Computed values

Al$_{11}$Mn$_{2}$La$_{16}$ (space group P-62m) | DFT-PBE | formation enthalpy -0.27 eV atom⁻¹